Formula & Case & Method & Remark & Length of the new Hf-Si bond in the product [Å] \\
\hline
silicon (100)-(2×1) surface, dimer dangling bonds each saturated by one H & reaction Si-H* + Hf(MeCp)2Me(OMe) → Si-Hf(MeCp)2(OMe)* + CH4 (ligand exchange on a hydrogen-ended surface), surface supercell of 1.18 nm² & r2SCAN+rVV10 & - & 2.87 \\
4H-SiC(0001), with one H on each top Si atom & reaction Si-H* + HfCl4 → Si-HfCl3* + HCl (ligand exchange on a hydrogen-ended surface), surface supercell of 0.98 nm² & r2SCAN+rVV10 & on the hexagonally stacked one of this polytype's two terraces & 2.89 \\
H-terminated Si$_{0.5}$Ge$_{0.5}$(100)-(2×1) with one H per dimer atom & reaction Si-H* + HfCl4 → Si-HfCl3* + HCl (ligand exchange on a hydrogen-ended surface), surface supercell of 1.22 nm² & r2SCAN+rVV10 & one random arrangement of the alloy & 2.64 \\